Simulation summary

CuAlGeTe4 (I-4)
functional: Boltzmann equation in r2SCAN
coherence fraction κC/(κP + κC) at 300 K from r2SCAN BTE calculations: 0.77 %
κL,max/κL,min at 300 K (r2SCAN, BTE): 1.03
lowest directional κL at 300 K (r2SCAN, phonon BTE): 5.15 W/m·K
mean relative phonon linewidth at 300 K (BTE, r2SCAN): 1.49 %
r2SCAN direction-averaged lattice thermal conductivity κL at 300 K: 5.26 W/m·K

K3Ta(O2)4 (001) (I-42m, #121)
functional: r²SCAN
γ_surf: 0.37 J/m²

beta-Li3TaO4
functional: HSE
total magnetic moment per atom: 0.00 μB per atom

Ti2NbSn (Cmcm)
functional: GGA-PBEsol
formation energy: -0.36 eV/atom